Computed values

Q: What does DFT-PBEsol give for RuRe(112̄0) (R3̄m) (6.8-Å-thick slab)?
A: The average DOS within approximately ±0.2 eV of the Fermi level is 0.999 states/eV per atom.

Task: estimate the rVV10 result for the (001) surface of Cu (Fm-3m) (10.9 Å film).
Answer: average DOS within approximately ±0.2 eV of the Fermi level 0.305 states/eV per atom

Task: estimate the DFT-PBE result for the (010) surface of HfTiSi2 (Pmc21) (10.3 Å film).
Answer: average DOS within approximately ±0.2 eV of the Fermi level 0.709 states/eV per atom

Task: estimate the DFT-PBEsol result for Li (Im-3m).
Answer: average DOS within approximately ±0.2 eV of the Fermi level 0.481 states/eV per atom and mean Fermi velocity ⟨vF⟩ 8.367 10⁵ m/s

Task: estimate the DFT-PBE result for the (110) surface of CoNiSi2 (P4/mmm) (7.8 Å film).
Answer: average DOS within approximately ±0.2 eV of the Fermi level 0.587 states/eV per atom

Q: What does PBEsol+D3 give for the (010) surface of Mg2Bi (Amm2) (5.3 Å film)?
A: The average DOS within approximately ±0.2 eV of the Fermi level is 0.398 states/eV per atom.

Task: estimate the DFT (LDA) result for orthorhombic manganese phosphide(001) (11.7-Å-thick slab).
Answer: average DOS within approximately ±0.2 eV of the Fermi level 0.590 states/eV per atom, DOS spin polarization near EF -36.81 % and largest single-site spin moment (m_max) 2.592 Bohr magnetons

Task: estimate the DFT-PBEsol result for C40 tantalum disilicide(0001) (P6₄22) (6.6-Å-thick slab).
Answer: average DOS within approximately ±0.2 eV of the Fermi level 0.818 states/eV per atom